HSE06 run on MoWPt4 (C2/m, #12), biaxially strained by +1.6% in the (100) plane finished: calculated energy band gap = 0.00 eV